Computed values

- RuIrCo4 (Amm2), (010)-oriented surface, 5.2 Å film: GGA-PBEsol density of states within about 0.2 eV of the Fermi energy 1.416 states/eV per atom, spin polarization near E_F -26.11 %, largest atomic spin magnetic moment 1.868 μB
- AgAl5 (P4/mmm): r2SCAN-L density of states within about 0.4 eV of the Fermi energy 0.366 states/eV per atom
- W2MoSi5C8 (R3m), N substituting for C (site 7 of 8), 12.5% N: r2SCAN+SOC density of states within about 0.4 eV of the Fermi energy 0.359 states/eV per atom
- Ti2Ni2AlBi (I-42d), (110) surface, 10.3 Å film: GGA-PBEsol WF 4.08 eV
- Ti3Pt2PdZn2Al (Amm2): MACE-MPA-0 (machine-learned potential) E_f -0.71 eV atom⁻¹
- LaFI2, Bi substituting for La in a sheet, 1 in 9: DFT-LDA electron affinity χ 3.99 eV
- BaPtGaSn2 (I4mm): LDA+U density of states within about 0.4 eV of the Fermi energy 0.361 states/eV per atom
- ScNiCu (Cmcm): GGA-PBEsol calculated band gap 0.00 eV
- AuInTe2 (I-42m): GGA-PBEsol hole effective mass (harmonic mean over directions) 0.375 m0, arithmetic mean of the Voigt and Reuss shear moduli 7.08 GPa, VRH Young's modulus 18.85 GPa, C11 31.65 GPa, C12 28.44 GPa
- Ru5Ir3AgCu (P3m1): PET-OMat-S (machine-learned potential) arithmetic mean of the Voigt and Reuss shear moduli 113.3 GPa, VRH Young's modulus 294.3 GPa, C11 454.7 GPa, C12 164.5 GPa, C13 144.0 GPa, C33 386.5 GPa
- Ru2Co (P-3m1), (0001)-oriented surface, 6.3 Å film: optB88-vdW WF 5.23 eV
- Ti2NiSi2 (P4/mbm): DFT-LDA density of states within about 0.4 eV of the Fermi energy 0.599 states/eV per atom
- Ca2Pb2TeS3 (I4/mmm): r2SCAN meta-GGA m_e* 0.19 m0
- MgPb7Se4S4 (Cm): PET-OMAD-S (machine-learned potential) volume 26.1 Å^3/atom
- Hf3Te2 (I4/mmm), substitutional Na on the Hf site (Na_Hf) (13-fold site), 1 in 15: MS-B86bl (remark: doubtful: it includes the strain energy of another functional's geometry) substitutional energy 1.56 eV
- TiCoSi (P-62m), Ag substituting for Co, 1 in 9: SevenNet-l3i5 (machine-learned potential) substitutional energy 1.54 eV
- pyrite-type RuO2, substitutional Ir on the Ru site (Ir_Ru), 1 in 8: r2SCAN meta-GGA density of states within about 0.4 eV of the Fermi energy 0.458 states/eV per atom
- CsTe (Pbam), substitutional Ba on the Cs site (Ba_Cs), 25% Ba: TASK total spin moment per cell 0.997 μB, largest atomic spin magnetic moment 0.275 μB
- Sc4RuRh2Sn (R-3m), neutral Sc antisite on the Ru site (Sc_Ru), 32-atom cell, from the pure elements: HSE06 hybrid DFT (remark: doubtful: it includes the strain energy of another functional's geometry) energy of formation 2.66 eV
- AgIn2SbTe2 (Cmc21): GGA-PBEsol (remark: without LO-TO splitting) highest phonon wavenumber at q = 0 (without LO–TO splitting) 182 cm^-1
- Sr3Ag2Zn2P4 (P-3m1), substitutional Te on the P site (Te_P) (3-fold site), 1 in 12: GGA-PBEsol density of states within about 0.4 eV of the Fermi energy 0.234 states/eV per atom
- IrSnSe (P21/c), Bi substituting for Sn, 1 in 12: GGA-PBEsol calculated largest spacing between adjacent energy levels near the Fermi level 0.471 eV, calculated HOMO-LUMO energy gap ΔE_HL 0.000 eV
- Ba2CN2Br2 (C2/m): TASK m_e* 1.59 m0
- Sc2CrH6 (Fm-3m), substitutional vanadium on the Cr site, 1 in 4: r2SCAN meta-GGA substitutional energy 0.82 eV